When a surface Ru atom (bonded to 9 Ru, and to Cl of the adsorbate; level with the adsorbate-free surface's top heavy atom; one of 3 alike) beside reacted SiCl2 (split into ClSi (on Ru) and Cl (on Ru)) on bare Ru(0001) (coverage 0.99 per nm²) is calculated with r2SCAN ΔSCF on r2SCAN+rVV10 geometries (remark: its lab check passed, but had no case like this; other products may be lower), the BE(Ru 3d5/2) relative to the Fermi edge with single-line experimental calibration is 279.74 eV, the Ru 3d5/2 CLS relative to the substrate component is -0.25 eV, the Ru 3d5/2 core-level shift excluding final-state screening, relative to the same line of the substrate is -0.20 eV and the Ru 3d5/2 core-level shift from the substrate line (final-state part only) is -0.05 eV.

We ran r2SCAN ΔSCF on r2SCAN+rVV10 geometries on a surface Ru atom (bonded to 6 Al and 4 Ru, and to N of the adsorbate; 0.3 Å above the adsorbate-free surface's top heavy atom; one of 2 alike) beside intact adsorbed ZrCp(NMe2)3 on bare, unpassivated (110) RuAl (adsorbed at an areal density of 1.00/nm²) (remark: its lab check passed, but had no case like this; its calibration, in a metal, may not carry over) and found that its BE(Ru 3d5/2) relative to the Fermi edge with single-line experimental calibration is 278.97 eV.